Calculated properties

PW6B95-D3(BJ)//ωB97X-D3(BJ) predicts that gaseous Mo(SiH3O)2I2 (remark: the singlet is spin-contaminated, so the true gap may be twice this) has a singlet–triplet energy difference (singlet minus triplet) of 27.3 kJ/mol. r²SCAN-D4//ωB97X-D3(BJ) gives gaseous Mo(CH3O)(OH)Br2 (remark: the singlet is spin-contaminated, so the true gap may be twice this) a singlet–triplet energy difference (singlet minus triplet) of 40.6 kJ/mol.